{"formula": "ilmenite-type calcium stannate", "case": "silicon dopant on a tin site (Si_Sn), 1 of 8 replaced", "xc": "HSE06", "substitutional energy [eV]": -2.33}
{"formula": "hexagonal SrPd2Ga", "sg": "P6_3/mmc, hexagonal", "xc": "r2SCAN", "enthalpy of formation [eV/atom]": -0.74}
{"formula": "hexagonal IrAl6Si2 (10-10)", "sg": "P-62m, hexagonal", "case": "17.3 Å thick layer", "xc": "r2SCAN+SOC", "calculated bandgap [eV]": 0.00}
{"formula": "trigonal MnIr3Al2", "sg": "P-3m1, trigonal", "xc": "r2SCAN", "electronic DOS in a window of about ±0.4 eV centered on the Fermi energy [states/eV per atom]": 0.307, "spin polarization near the Fermi level [%]": 59.17, "largest atomic spin magnetic moment [μB]": 3.801}
{"formula": "CdHg4Se2Te3", "sg": "I-4m2", "case": "(100) surface, 6.8 Å film", "xc": "HSE06", "calculated minimum direct energy gap [eV]": 1.142}
{"formula": "LiAlSiGeO6", "sg": "P2", "xc": "SevenNet-0 (machine-learned potential)", "atomic volume [Å³/atom]": 14.2}
{"formula": "Cd2Zn3S3Se2", "sg": "Imm2", "case": "(100) surface, 6.0 Å film", "xc": "HSE06", "calculated minimum direct energy gap [eV]": 2.682}
{"formula": "monoclinic ordered In0.4Al0.6P0.6As0.4 (0 1 0)", "sg": "Cm, monoclinic", "case": "8.1 Å thick layer", "xc": "HISS+SOC", "electron affinity χ [eV]": 3.88}
{"formula": "cubic Ti7GaN2", "sg": "Fm-3m, cubic", "xc": "HSE06", "remark": "doubtful: the average over energy may be far from the value at the Fermi level itself, and can even change the other way", "electronic DOS in a window of about ±0.4 eV centered on the Fermi energy [states/eV per atom]": 0.683}
{"formula": "Ba3ZrTi2O9", "sg": "Amm2", "case": "neutral Ba vacancy (site 2 of 2), 30-atom cell", "xc": "r2SCAN", "total spin magnetic moment of the cell [μB]": 2, "largest atomic spin magnetic moment [μB]": 0.414}
{"formula": "orthorhombic Sc5BiSe4", "sg": "Immm, orthorhombic", "case": "neutral vacant selenium site (Va_Se) (site 2 of 2), 30-atom cell, μ_i = μ_i(pure element)", "xc": "SOGGA11", "remark": "doubtful: it includes the strain energy of another functional's geometry", "E_form [eV]": 3.68}
{"formula": "monoclinic Cs2BeO2", "sg": "C2/m, monoclinic", "xc": "PBEsol", "average electron effective mass [m₀]": 0.39}